Formula; Symmetry; Method; Heat of formation [eV atom⁻¹]
Cs2NaNdBr6; Fm-3m; r²SCAN+rVV10; -2.1
KLiCN2; P2/c; DFT-r2SCAN; -0.6
Ba8RhPt2Ag; P2/m; DFT-r2SCAN; -0.5
Rb3KMo2O8; P-3m1; DFT-r2SCAN; -2.3
IrCuCa₂O₆; P-1; r²SCAN+U; -1.9
AgCu₄Sr; Cmmm; DFT-r2SCAN; -0.1
Ba4Sr3Mg2; C2/m; DFT-r2SCAN; 0.0
Ti₄CON₂; P2/m; DFT-r2SCAN; -1.9
Nb₃Hf₂MgN₆; C2/m; DFT-r2SCAN; -1.5
Ru₃Sc₃SiAs₂; P-62m; DFT-r2SCAN; -1.1
YNi3As2; P-3m1; DFT-r2SCAN; -0.7
Bi₃Rh₂La; Pmc2₁; DFT-r2SCAN; -0.5
LiSrP3O9; P-1; DFT-r2SCAN; -2.6
BaO₄; C2; DFT-r2SCAN; -1.2
MgNi3B; Pm-3m; DFT-r2SCAN; -0.2
RuHgCsBr₆; C2; r²SCAN+rVV10; -0.8
Al₃ZnLa; I-4m2; DFT-r2SCAN; -0.4
LiCm(CO₃)₂; C2/c; DFT-r2SCAN; -2.3
L12-ordered CuPt₃; -; DFT-r2SCAN; -0.1
Li₂Mn(SO₄)₂·2H₂O; P2₁/c; r²SCAN+U+rVV10; -1.7
Rh₃NiB₂; Ibam; DFT-r2SCAN; -0.3
Pt₆FeMo; P4/mmm; DFT-r2SCAN; -0.3
BaIr4Si4; I4/m; DFT-r2SCAN; -0.8
PtIrBa₂N; P4/mmm; r²SCAN+rVV10; -0.7